DFT results

compound	symmetry	theory	remark	energy gain of the best antiparallel spin arrangement over parallel alignment in the random phase approximation [meV per magnetic atom]
CaMn2F6	P42/mnm	derived from the RPA on the spins' coupling (on r2SCAN+U's orbitals)	-	9.9
Sr2MnZrO6	I4/m	derived from the RPA on the spins' coupling (on r2SCAN+U's orbitals)	-	13
CoSeO4·5H2O	P-1, triclinic	derived from the RPA on the spins' coupling (on r2SCAN+U's orbitals)	too small to rank the orders	0.1
AgMnF6	P-1, triclinic	derived from the RPA on the spins' coupling (on r2SCAN+U's orbitals)	-	13
NH4Fe(SO4)2	R3, rhombohedral	derived from the RPA on the spins' coupling (on r2SCAN+U's orbitals)	too small to rank the orders	2
Cu2Mg(PO4)2	P1, triclinic	derived from the RPA on the spins' coupling (on r2SCAN+U's orbitals)	-	2.4
VOF2	Cc, monoclinic	derived from the RPA on the spins' coupling (on r2SCAN+U's orbitals)	-	7
SrCo2F6	P-31m	derived from the RPA on the spins' coupling (on r2SCAN+U's orbitals)	too small to rank the orders	0.0
Al2VS4	P-3m1, trigonal	derived from the RPA on the spins' coupling (on r2SCAN+U's orbitals)	-	74
PrCrO4	I41/amd	derived from the RPA on the spins' coupling (on r2SCAN+U's orbitals)	-	9
C2/c clinoferrosilite (FeSiO3)	-	derived from the RPA on the spins' coupling (on r2SCAN+U's orbitals)	too small to rank the orders	1
KNiPO4	Pna21	derived from the RPA on the spins' coupling (on r2SCAN+U's orbitals)	too small to rank the orders	4.5
Li8Mn5O10	P1, triclinic	derived from the RPA on the spins' coupling (on r2SCAN+U's orbitals)	-	27
Mn3(AsO4)2	P21/c, monoclinic	derived from the RPA on the spins' coupling (on r2SCAN+U's orbitals)	-	14
MnP4O11	P21/c, monoclinic	derived from the RPA on the spins' coupling (on r2SCAN+U's orbitals)	too small to rank the orders	0.3
CaCuF4	I4/mcm, tetragonal	derived from the RPA on the spins' coupling (on r2SCAN+U's orbitals)	too small to rank the orders	-0.7
SnVO4	Cmmm, orthorhombic	derived from the RPA on the spins' coupling (on r2SCAN+U's orbitals)	too small to rank the orders	-0.6
grattarolaite (Fe3O3(PO4))	R3m	derived from the RPA on the spins' coupling (on r2SCAN+U's orbitals)	-	166
CuMg9O10	C2/m, monoclinic	derived from the RPA on the spins' coupling (on r2SCAN+U's orbitals)	-	-0.6
Sr6FeRh3O12	R32, rhombohedral	derived from the RPA on the spins' coupling (on r2SCAN+U's orbitals)	too small to rank the orders	-0.1
Sc4V2O9	P-3c1	derived from the RPA on the spins' coupling (on r2SCAN+U's orbitals)	-	6.5